Simulation summary

ZrAgAl (P63/mmc), Hg substituting for Al, 1 in 12
functional: r2SCAN
DOS within ~0.4 eV of EF: 0.680 states/eV per atom

Ba₈ZnGa₂(110) surface (C2/m), 16.4 Å film
functional: HSE06
theoretical bandgap: 0.00 eV

half-Heusler TiPtGe, Mg_Ti center, 1 in 8
functional: r2SCAN
substitution energy: 1.72 eV

rocksalt TiC
functional: HSE06
theoretical bandgap: 0.00 eV

ScFe₂CP (Cmcm), neutral V_Fe center, 30-atom cell
functional: MS-PBEl
DOS within ~0.4 eV of EF: 0.522 states/eV per atom

NbCo2Al3 (P4/mmm), neutral Co vacancy, 24-atom cell
functional: r2SCAN
DOS within ~0.4 eV of EF: 0.482 states/eV per atom

Fe₃Pt(0001) surface (R3̄m), 5.2 Å film
functional: HSE06
theoretical bandgap: 0.00 eV

LaNi6Cu6 (C2/m), Co substituting for Ni (12-fold site), 1 in 12
functional: HSEsol
remark: doubtful
total spin magnetic moment of the cell: 9.064 μ_B

Ni₂AgSi(110) surface (P4/mmm), 9.7 Å film
functional: rev-vdW-DF2
theoretical bandgap: 0.00 eV

Zn2InAl3O8 (R-3m), neutral Zn-on-Al antisite, 28-atom cell
functional: r²SCAN+D4
theoretical maximum bandgap in the neighbourhood of the Fermi energy: 2.990 eV
theoretical energy separation between the highest filled and lowest empty states: 0.000 eV

TiCoPtAl (I4̄m2), Hf_Ti center, 1 in 8
functional: PBEsol
remark: doubtful: the average over energy may be far from the value at the Fermi level itself, and can even change the other way
DOS within ~0.4 eV of EF: 0.618 states/eV per atom

Ag₂Pd₄Al (P1)
functional: WC
DOS within ~0.4 eV of EF: 0.429 states/eV per atom

ZrTi₆VN₄ (Amm2), neutral Vac_Ti center (site 2 of 3), 24-atom cell
functional: MS2
DOS within ~0.4 eV of EF: 0.574 states/eV per atom

BaAs₃ (P2₁/c)
functional: GW (G0W0@r²SCAN)
theoretical bandgap: 1.65 eV

Hf₂TaSe₆ (R3̄), sheet, 3 layers
functional: HSE06+D3(BJ)
E_vac − EF: 4.95 eV

Ti2Sn (I4/mmm), (001) surface, 13.5 Å film
functional: r²SCAN+SOC
E_vac − EF: 3.58 eV

La₃CoAl₃Si₂ (P6̄2m)
functional: r²SCAN+rVV10
ΔHf: -0.59 eV/atom

Co2C (Pnnm)
functional: PBEsol+SOC
DOS within ~0.4 eV of EF: 1.059 states/eV per atom

MnRuNiGa (F-43m), neutral Ni-on-Ga antisite, 32-atom cell, from the pure elements
functional: MACE-MPA-0 (machine-learned potential)
formation enthalpy: 1.44 eV

Zr2Ni2Au (P4/mbm), (100) surface, 10.4 Å film
functional: r2SCAN
average distance from each atom to its closest neighbor: 2.558 Å
separation of the film's two opposite outermost atomic planes: 8.983 Å
min. internuclear distance: 2.445 Å

Zr2CoNi3Ge3 (Amm2)
functional: rSCAN
theoretical bandgap: 0.00 eV

CaCuBi (P4/nmm), Sn_Bi center, 1 in 8
functional: r2SCAN
a-axis length: 4.548 Å
c lattice constant: 7.040 Å
average bond length at the dopant site (4 nearest neighbors): 2.641 Å
relative change in volume per atom: -0.417 %

antiferroelectric KCN(001) surface, 15.8 Å film
functional: N12-SX
theoretical lowest direct bandgap: 6.625 eV

Sr₂Rh₄NiSb₃ (P4̄m2), neutral V_Sb center (4-fold site), 30-atom cell
functional: HSEsol
DOS within ~0.4 eV of EF: 0.424 states/eV per atom
spin polarisation near the Fermi level: -16.79 %
total spin magnetic moment of the cell: 4.24 μ_B
largest atomic spin magnetic moment: 1.275 μ_B